DFT results

α-cristobalite SiO2(101) with 4.9 single silanols per nm², band of the C-C stretch of CH bonded to two C (mixed with the skeletal bend at CH bonded to two C; bend of CH bonded to two C; the 4th highest in wavenumber of 4 such; one mode per cell) at the reacting site after the step O-H* + SiPh(OMe)3 → O-SiPh(OMe)2* + MeOH, 1.6 nm² cell; rev-vdW-DF2 (remark: such values missed their lab check in r2SCAN+rVV10; the product may have lower forms); harmonic vibrational frequency 1023 1/cm